Simulation summary

Task: estimate the r²SCAN-L result for Cu substituting for Ir in CaIr2Al9 (P6/mmm) (16.7% Cu).
Answer: density of states within about 0.4 eV of the Fermi level 0.251 states/eV per atom

Task: estimate the N12 result for a silver atom occupying a platinum lattice site ($\mathrm{Ag_{Pt}}$) (next to 8 Nb and 4 Pt) in Nb$_{2}$Pt$_{3}$ (C2/m, No. 12) (1/21 substitution).
Answer: density of states within about 0.4 eV of the Fermi level 0.676 states/eV per atom

Q: What does r²SCAN give for a mercury atom occupying an aluminum lattice site ($\mathrm{Hg_{Al}}$) (next to 3 Al and 5 Au) in Sr$_{2}$Au$_{5}$Al$_{5}$ (Pmmm, No. 47) (1/10 substitution)?
A: The density of states within about 0.4 eV of the Fermi level is 0.363 states/eV per atom.

Q: What does GGA-PBEsol give for a lead atom occupying an indium lattice site ($\mathrm{Pb_{In}}$) in Mg$_{6}$InSn (P4/mmm, No. 123) (1/8 substitution) (remark: doubtful)?
A: The density of states within about 0.4 eV of the Fermi level is 0.436 states/eV per atom.

Q: What does DFT-LDA give for Sc4Ir2Pt (R-3m)?
A: The density of states within about 0.4 eV of the Fermi level is 0.511 states/eV per atom.

Q: What does r²SCAN+D3(BJ)-ATM give for a neutral Si interstitial in CaLaGaSi (Amm2) (28-atom cell)?
A: The density of states within about 0.4 eV of the Fermi level is 0.431 states/eV per atom.

Q: What does AM05 give for a neutral Ca vacancy in CaLa2Zn (P4/mmm) (32-atom cell)?
A: The density of states within about 0.4 eV of the Fermi level is 1.252 states/eV per atom.

Task: estimate the HSE result for Hf substituting for Y in Y2Au3Ga4Al (C222) (1 in 6).
Answer: density of states within about 0.4 eV of the Fermi level 0.294 states/eV per atom